DFT results

CH$_{2}$CCHC_ads on ruthenium (10$\bar{1}$5); r2SCAN+rVV10//rev-vdW-DF2 (remark: the same calculation in rev-vdW-DF2 missed its lab check); energy of formation from CH$_{4}$(g) and H$_{2}$(g) 3.31 eV